crystal, case, functional, remark, result
clean AlN(10-10), "C atom (bonded to O and 2 C) of intact adsorbed hexafluoroacetylacetone (enol), surface coverage 1.08 nm⁻²", r2SCAN on r2SCAN+rVV10 geometries, "at best metastable, as a reacted form is lower", C Bader charge (ground state) 0.59 e
"aminated monoclinic HfO2(001), with 3.8 bridging NH2 and 3.8 bridging OH per nm²", "C atom (bonded to 2 H, O and C) of intact adsorbed EtOH, coverage 0.95 per nm²", r2SCAN on r2SCAN+rVV10 geometries, "the surface is metastable, as it has a lower form", "C Bader charge (ground state) 0.48 e; Bader charge on core-ionised C, counting the hole's positive charge -0.62 e; Bader electrons gained by the adsorbate upon core-hole creation (overestimates the charge transfer) 0.12"